Computed values

With MACE-MPA-0 (machine-learned potential), we obtain for a cadmium atom occupying a silver lattice site (CdAg) in Ag3FO4S (P-43m, #215) (site fraction 1/12) a substitutional energy of -1.62 eV.
Calculations on a manganese atom occupying an iron lattice site (MnFe) (next to 4 B, 5 Co, 3 Fe and 3 Ni) in Fe3Co4NiB4 (iron cobalt nickel boride) (Cm, #8) (site fraction 1/9) with MACE-MPA-0 (machine-learned potential) yield a substitutional energy of -0.09 eV.
Calculations on an iron atom occupying a molybdenum lattice site (Fe(Mo)) (next to 7 Mo, 6 Nb and 1 V) in NbVMo3 intermetallic (C2/c, #15) (site fraction 1/18) with SOGGA (remark: doubtful: it includes the strain energy of another functional's geometry) yield a substitutional energy of 0.66 eV.
With HSE06, we obtain for a lead atom occupying a hafnium lattice site (PbHf) in HfSe (hafnium selenide) (I4_1md, #109) (site fraction 1/18) (remark: doubtful: it includes the strain energy of another functional's geometry) a substitutional energy of 4.20 eV.
With PBEsol, we obtain for an iron atom occupying a manganese lattice site (FeMn) in HfMn4Al intermetallic (F-43m, #216) (site fraction 1/16) (remark: doubtful: the cells may be in different spin or electronic states, so their differences needn't come from the stated change) a substitutional energy of -0.06 eV.
Calculations on a sodium atom occupying a calcium lattice site (NaCa) in Ca2PdAl3 intermetallic (P6_3/mmc, #194) (site fraction 1/12) with PBEsol yield a substitutional energy of 0.98 eV.
With r2SCAN+D3(BJ), we obtain for S substituting for O (site 5 of 8) in MgCdZn6O8 (Pm) (1 in 16) a substitutional energy of 1.73 eV.
With r2SCAN+D3(BJ)-ATM, we obtain for a phosphorus atom occupying a nitrogen lattice site (PN) (next to 3 Sc and 3 Ti) in Sc2Ti2N3 (scandium titanium nitride) (P-1, #2) (site fraction 1/15) (remark: doubtful: it includes the strain energy of another functional's geometry) a substitutional energy of 3.24 eV.